{"compound": "orthorhombic FeIrNiV", "space_group": "Pmmm, No. 47", "method": "r2SCAN meta-GGA", "V magnetic moment [Bohr magnetons]": -1.32, "Fe magnetic moment [Bohr magnetons]": 2.81, "Ni magnetic moment [Bohr magnetons]": 0.28, "Ir magnetic moment [Bohr magnetons]": 0.29}
{"compound": "monoclinic Br8PaZn2", "space_group": "C2/m, No. 12", "method": "r2SCAN+rVV10", "Pa magnetic moment [Bohr magnetons]": 0.95}
{"compound": "trigonal EuS3Sr2", "space_group": "P-3m1, No. 164", "method": "r2SCAN+rVV10", "Eu magnetic moment [Bohr magnetons]": 6.80}
{"compound": "hexagonal Ge2Mn3SiTi3", "space_group": "P-62m, No. 189", "method": "r2SCAN meta-GGA", "Ti magnetic moment [Bohr magnetons]": -0.59, "Mn magnetic moment [Bohr magnetons]": 3.22, "Si magnetic moment [Bohr magnetons]": -0.09}
{"compound": "PaPu6O12", "space_group": "R-3", "method": "r2SCAN+U", "Pa magnetic moment [Bohr magnetons]": 0.06}
{"compound": "FeNi", "space_group": "P-6m2", "method": "r2SCAN meta-GGA", "Fe magnetic moment [Bohr magnetons]": 2.82, "Ni magnetic moment [Bohr magnetons]": 0.78, "lab value": "Fe0.5Ni0.5 (alloy, Fm-3m): ordered moment 2.6 μB (for Fe, neutron diffraction and magnetometry), ordered moment 0.67 μB (for Ni, neutron diffraction and magnetometry)"}
{"compound": "Th6Mn23-type Fe23Y6", "method": "r2SCAN meta-GGA", "Y magnetic moment [Bohr magnetons]": -0.36}
{"compound": "monoclinic C3Cr4Fe3Zr2", "space_group": "C2/c, No. 15", "method": "r2SCAN meta-GGA", "Zr magnetic moment [Bohr magnetons]": -0.17}
{"compound": "tetragonal F6Rb3W", "space_group": "P4/mnc, No. 128", "method": "r2SCAN+U", "W magnetic moment [Bohr magnetons]": 1.51}
{"compound": "hexagonal Co7W", "space_group": "P-6m2, No. 187", "method": "r2SCAN meta-GGA", "W magnetic moment [Bohr magnetons]": -0.49}
{"compound": "monoclinic GaMn2Pt3", "space_group": "C2/m, No. 12", "method": "r2SCAN meta-GGA", "Ga magnetic moment [Bohr magnetons]": -0.03}
{"compound": "cubic Fe4MgTi", "space_group": "F-43m, No. 216", "method": "r2SCAN meta-GGA", "Mg magnetic moment [Bohr magnetons]": -0.17, "Ti magnetic moment [Bohr magnetons]": -1.36, "Fe magnetic moment [Bohr magnetons]": 2.50}
{"compound": "cubic Ba2BiNiO6", "space_group": "Fm-3m, No. 225", "method": "r2SCAN+U", "Ni magnetic moment [Bohr magnetons]": 1.34, "O magnetic moment [Bohr magnetons]": -0.07}
{"compound": "triclinic C22H26CuF6N6O2Si", "space_group": "P-1, No. 2", "method": "r2SCAN+rVV10", "Cu magnetic moment [Bohr magnetons]": 0.65}
{"compound": "orthorhombic Gd3Ru", "space_group": "Pnma, No. 62", "method": "r2SCAN meta-GGA", "Ru magnetic moment [Bohr magnetons]": -0.37}
{"compound": "monoclinic FeNa4O6Pt", "space_group": "C2, No. 5", "method": "r2SCAN+U", "Fe magnetic moment [Bohr magnetons]": 3.92, "Pt magnetic moment [Bohr magnetons]": -0.25}
{"compound": "Ni2Ta11Se8", "space_group": "Pnnm", "method": "r2SCAN meta-GGA", "Ni magnetic moment [Bohr magnetons]": 0.13}
{"compound": "triclinic Al2MgO6V", "space_group": "P1, No. 1", "method": "r2SCAN+U", "V magnetic moment [Bohr magnetons]": 0.78}
{"compound": "monoclinic BaLiPaTe3", "space_group": "P21/m, No. 11", "method": "r2SCAN+rVV10", "Pa magnetic moment [Bohr magnetons]": 1.41}
{"compound": "orthorhombic Ba2CaMg", "space_group": "Imm2, No. 44", "method": "r2SCAN meta-GGA", "Ca magnetic moment [Bohr magnetons]": 0.07, "Mg magnetic moment [Bohr magnetons]": -0.04}
{"compound": "CuZnNiF6", "space_group": "P42nm", "method": "r2SCAN+U", "Cu magnetic moment [Bohr magnetons]": -0.79, "Ni magnetic moment [Bohr magnetons]": 1.73}
{"compound": "cubic Fe5Y", "space_group": "F-43m, No. 216", "method": "r2SCAN meta-GGA", "Y magnetic moment [Bohr magnetons]": -0.37}
{"compound": "tetragonal Ni2Pd5", "space_group": "I4/mmm, No. 139", "method": "r2SCAN meta-GGA", "Ni magnetic moment [Bohr magnetons]": 0.91}
{"compound": "Nb2VGe2", "space_group": "P4/mbm", "method": "r2SCAN meta-GGA", "Nb magnetic moment [Bohr magnetons]": -0.16, "V magnetic moment [Bohr magnetons]": 1.19}
{"compound": "tetragonal Ba3LaMg4", "space_group": "P4/mmm, No. 123", "method": "r2SCAN meta-GGA", "La magnetic moment [Bohr magnetons]": 0.13}
{"compound": "Y2MgMnO6", "space_group": "P21/c", "method": "r2SCAN+U", "Mn magnetic moment [Bohr magnetons]": 2.60}
{"compound": "trigonal Cl6KMgNp", "space_group": "P-31c, No. 163", "method": "r2SCAN+rVV10", "Np magnetic moment [Bohr magnetons]": 3.69}
{"compound": "LiCe4S5", "space_group": "I4/m", "method": "r2SCAN meta-GGA", "Ce magnetic moment [Bohr magnetons]": 1.04}
{"compound": "rhombohedral Fe17Gd2N3", "space_group": "R-3m, No. 166", "method": "r2SCAN meta-GGA", "Gd magnetic moment [Bohr magnetons]": -7.07, "N magnetic moment [Bohr magnetons]": 0.07}
{"compound": "La5Zn2Sn", "space_group": "I4/mcm", "method": "r2SCAN meta-GGA", "Zn magnetic moment [Bohr magnetons]": 0.09}
{"compound": "tetragonal HfPd6V", "space_group": "P4/mmm, No. 123", "method": "r2SCAN meta-GGA", "V magnetic moment [Bohr magnetons]": 1.79}
{"compound": "triclinic MnP2RbSe7", "space_group": "P1, No. 1", "method": "r2SCAN+rVV10", "Mn magnetic moment [Bohr magnetons]": 3.85}